| Compound | Case | Functional | Remark | Result |
|---|---|---|---|---|
| interstitial O in amorphous Ga-Zn oxide (Ga:Zn = 5:1) | at a site where it rests at charge 0 as a peroxide ion, with O bonded to Ga at 1.92 Å, Ga at 2.02 Å, and O bonded to Zn at 1.99 Å, Ga at 2.05 Å, Fermi level at the conduction band minimum, against ½O2 | DFT (r2SCAN) | a learned potential made the glass; not checked against measurements, and a related check on crystals missed; one site in one model | formation energy (charge 0) 1.33 eV; formation energy (charge -2) -1.95 eV |
| interstitial Cl in amorphous InGaZnO4 (cooled at 270 K/ps) | at a site where it rests at charge -1 as a chloride ion, with Cl bonded to Zn at 2.38 Å, Zn at 2.40 Å, In at 2.75 Å, Fermi level at the conduction band minimum, against ½Cl2 | HISS | a learned potential made the glass; not checked against measurements; one site in one model | formation energy (charge -1) -1.51 eV |
| oxygen vacancy (V_O) in the vicinity of the β-Ga₂O₃(2̄01)/amorphous SiO₂ interface | 0.4 Å into the amorphous SiO2 from interface 2, at a site bonded to 2 Ga + 1 Si, Fermi level at the VBM of β-Ga2O3, against O2 molecules | DFT (r2SCAN) | one site in one model; not checked against measurements | formation energy (charge +2) -0.67 eV; formation energy (charge +1) 1.84 eV; formation energy (charge 0) 4.61 eV |
| P on Si's site near the interface of SiO2 on Si0.75Ge0.25(001) strained to Si | 1.1 Å into the amorphous SiO2 from interface 1, at a site bonded to 4 O, Fermi level at the VBM of Si0.75Ge0.25, against black P and Si | hybrid DFT (HSE06) | one site in one model; not checked against measurements | formation energy (charge +1) 2.94 eV; formation energy (charge 0) 4.68 eV; formation energy (charge -1) 4.78 eV |
| Hf(NH₃)I₄ adsorbed on HfN(100) exposing both Hf and N atoms | - | rev-vdW-DF2 | this method missed its lab check | formation energy (against Hf(s), HI(g), NH3(g) and H2(g)) -10.77 eV |
| atomic oxygen bound to Ir(211) in the presence of 1.6 preadsorbed acac ligands per nm² | 1.82 nm² cell, acac: acetylacetonate | r²SCAN+rVV10//rev-vdW-DF2 | the same calculation in rev-vdW-DF2 missed its lab check on clean surfaces; the layer has a lower arrangement that the search missed; the search may have missed a lower arrangement of the layer | formation energy (against H2O(g) and H2(g)) -0.14 eV |
| AlF₂ adsorbed on RuAl(110) exposing both Al and Ru atoms | - | optB88-vdW//rev-vdW-DF2 | the same calculation in rev-vdW-DF2 missed its lab check | formation energy (against Al(s), HF(g) and H2(g)) -4.36 eV |
| CH₃CH(CH₃)NCHCHNC(CH₃)CH₃ adsorbed on the Ni(111) surface | - | rev-vdW-DF2 | this method missed its lab check | formation energy (against CH4(g), NH3(g) and H2(g)) 6.00 eV |
| OH on PtSi(011) (axes b < a < c), Si termination, precovered with 15.8 Si per nm² | 1.58 nm² cell | optB88-vdW//rev-vdW-DF2 | the same calculation in rev-vdW-DF2 missed its lab check on clean surfaces; the surface itself rearranges; the layer rearranges into a lower form than its reference; the search may have missed a lower arrangement of the layer | formation energy (against H2O(g) and H2(g)) -1.50 eV; change in adsorption energy from the clean surface (positive if weaker) 0.01 eV |
| Sn on Ga's site near the interface of amorphous HfO2 on amorphous InGa3Zn2O8 | 2.6 Å into the amorphous InGa3Zn2O8 from interface 1, at a site bonded to 4 O, Fermi level at the VBM of amorphous InGa3Zn2O8, against grey Sn and α-Ga | hybrid DFT (HSE06) | one site in one model; a hybrid's energy for a metal is a doubtful reference; not checked against measurements | formation energy (charge +1) -0.87 eV |
| N_O near the SiO₂/GaN polar-face interfaces | 6.0 Å into the amorphous SiO2 from interface 2, the N face, (000-1), of GaN against SiO2, at a site bonded to 2 Si, Fermi level at the VBM of GaN, against N2 molecules and O2 molecules | DFT (r2SCAN) | one site in one model; a lower electronic state wasn't relaxed; includes a wider rearrangement of the stack; not converged with the cell's size; not checked against measurements | formation energy (charge +3) 3.76 eV |
| CH₃CHCHC* on Al/Cu-terminated θ-CuAl₂(101) | - | optB88-vdW//rev-vdW-DF2 | the same calculation in rev-vdW-DF2 missed its lab check | formation energy (against CH4(g) and H2(g)) 4.23 eV |